{"compound": "free-standing (110) slab of polar orthorhombic (Pca21) HfO2 with 8 cation layers", "system": "c as the polar axis, 2 O removed from each side per 36 Å² cell, 2 F added for every O removed", "method": "r2SCAN+rVV10", "remark": "not checked against measurements", "polar displacement in the film's middle as a share of the bulk's (along the bulk's direction) [%]": 89, "polar displacement of the cations relative to the anions in the film's middle (in-plane magnitude) [Å]": 0.256, "polar displacement of the cations relative to the anions in the film's middle (out-of-plane magnitude) [Å]": 0.000}